DFT results

Q: What does G0W0 from HSE06 give for rhombohedral ordered CdTe$_{0.25}$S$_{0.75}$ [R3m] (start: HSE06)?
A: The minimum direct G0W0 band gap (HSE06 starting point) is 1.16 eV and the E$_{g}$^dir − E$_{g}$ (HSE06+G0W0) is 0.00 eV.